D022 VNi3 | WC | density of states within about 0.2 eV of the Fermi level: 0.649 states/eV per atom | mean Fermi velocity: 2.773 10⁵ m/s
rhombohedral Ga3 In1 N4 (space group R3m), +2.25% [1-100]/[11-20] shear strain | r2SCAN | energy relative to the unstrained cell: 2.028 meV/atom | shear stress: 2.332 GPa
monoclinic Cu1 Hg2 In1 S4 (space group Cm), lattice fixed to that of CuHg2InSe4 | PBEsol | lowest optical phonon at the zone centre (negative if imaginary): 19.20 cm⁻¹
tetragonal Ni1 Rh5 (space group P4/mmm), -2% strain applied along the [001] axis | r²SCAN-L | volume: 13.4 Å³/atom